Crystal & Space group & System & Functional & Remark & Result \\
\hline
ZnCu$_4$Ca$_2$Ge$_3$ & P$\bar{4}$m2 & Ga substituting for Zn ($\mathrm{Ga_{Zn}}$), site fraction 1/4 & r2SCAN+D3(BJ) & - & substitution energy E$_{sub}$ -0.33 eV \\
Ir$_2$Ti$_2$Ca & I4/mmm & neutral Ir interstitial ($\mathrm{Ir_{i}}$), 25-atom supercell & r²SCAN & - & largest displacement of a host atom 0.495 Å \\
Zr5Pb3Sb & P63/mcm & neutral Zr-on-Pb antisite, 36-atom cell, from the pure elements & r2SCAN+rVV10 & - & energy of formation 1.93 eV \\
Ba2Au5Ge3 & P-4m2 & neutral Ba vacancy, 30-atom cell & r²SCAN & - & mean density of states in a window of roughly ±0.4 eV centred on E$_F$ 0.343 states/eV per atom \\
ZrAu2Ga & Fm-3m & (110) surface, 9.3 Å film & TASK & - & mean density of states in a window of roughly ±0.2 eV centred on E$_F$ 0.616 states/eV per atom \\
CuAuLa$_2$ & Pmn2$_1$ & - & optB86b-vdW & - & mean density of states in a window of roughly ±0.2 eV centred on E$_F$ 0.752 states/eV per atom \\
Zn$_3$Cd$_3$Te$_3$SSe$_2$ & Cm & - & GW (G0W0 from PBE) & - & calculated VBM–CBM gap 1.10 eV \\
Ni$_2$Ti$_3$Si$_4$ & C2/m & (001) surface, 13.6-Å-thick slab & r²SCAN & - & mean nearest-neighbour (NN) spacing 2.353 Å; film thickness (nucleus to nucleus) 11.59 Å; minimum interatomic distance 2.217 Å \\
Ti5NbMo4Co2 & I4/mmm & - & SevenNet-0 (machine-learned potential) & - & formation energy from the elements -0.37 eV atom⁻¹ \\
Al$_2$Pt$_4$YMg & - & (11-20) film, thickness ≈ 9 Å, indices referred to the ordered cell, Zn substituted for the outermost Mg & r²SCAN & - & mean density of states in a window of roughly ±0.2 eV centred on E$_F$ 0.413 states/eV per atom \\
ordered Hg$_{0.75}$Zn$_{0.25}$Se & I$\bar{4}$2m & (100) surface, 6.0-Å-thick slab & PET-MAD-S 1.6 (machine-learned potential) & - & γ$_{surf}$ 0.49 J/m^2 \\
Au$_6$BaSi$_8$ & R$\bar{3}$ & Ga substituting for Si ($\mathrm{Ga_{Si}}$) (6-fold site), site fraction 1/16 & GGA-PBEsol & - & substitution energy E$_{sub}$ 0.18 eV \\
In$_6$Ti$_5$ & Immm & neutral Ti vacancy defect ($\mathrm{Vac_{Ti}}$) (site 3 of 3), 33-atom supercell & LDA & - & mean density of states in a window of roughly ±0.4 eV centred on E$_F$ 0.946 states/eV per atom \\
NaAcTe2 & R-3m & neutral Ac interstitial, 28-atom cell & HSE & doubtful & M$_{tot}$ per cell 3 μ_B \\
H$_2$Cd$_2$O$_3$ & P$\bar{3}$m1 & sheet, 1 monolayer & HSE06+D3 & - & cleavage energy 0.41 J/m^2 \\
Al$_4$InAs$_3$Sb$_2$ & Cm & (010) surface, 8.4-Å-thick slab & GGA-PBEsol & - & IP 5.14 eV \\
MnNi3Ga & - & (110) film, about 8 Å thick (on the ordered crystal's own axes), with Pd for the outermost Ni & HSE & doubtful & E$_{vac}$ − E$_F$ 4.37 eV \\
Ga$_3$ZnPt$_4$La$_2$ & P$\bar{4}$m2 & neutral Pt vacancy defect ($\mathrm{Vac_{Pt}}$) (site 3 of 3), 30-atom supercell, referenced to the pure elements & WC & doubtful: it includes the strain energy of another functional's geometry & energy of formation 2.31 eV \\
Al$_2$Pt$_8$Rh & C2/m & (100) surface, 13.3-Å-thick slab & GGA-PBEsol & - & mean density of states in a window of roughly ±0.2 eV centred on E$_F$ 1.017 states/eV per atom \\
CoBaO$_2$ & P3$_1$21 & (10$\bar{1}$0) surface, 16.4-Å-thick slab & GGA-PBEsol & - & γ$_{surf}$ 0.77 J/m^2 \\
Hf$_2$S & P$\bar{3}$m1 & (11$\bar{2}$0) surface, 6.8-Å-thick slab & r²SCAN & - & mean nearest-neighbour (NN) spacing 2.535 Å; film thickness (nucleus to nucleus) 5.679 Å; minimum interatomic distance 2.489 Å \\
Sc$_5$Si$_2$Bi & Fmmm & Sb substituting for Si ($\mathrm{Sb_{Si}}$), site fraction 1/8 & HSE & - & mean density of states in a window of roughly ±0.4 eV centred on E$_F$ 0.817 states/eV per atom \\
Co2IrNi3GeSi5 & Pmm2 & - & r²SCAN & - & magnetic moment 0.09 μB per atom \\
Mg2LaZn2Sn2 & R-3m & (11-20) surface, 11.7 Å film & optPBE-vdW & doubtful: it includes the strain energy of another functional's geometry & γ$_{surf}$ 0.63 J/m^2 \\